Q: What does GGA-PBEsol give for MnHgTe2 [Cm]?
A: The mean distance from the Hg site to its 4 nearest neighbours is 2.805 Å.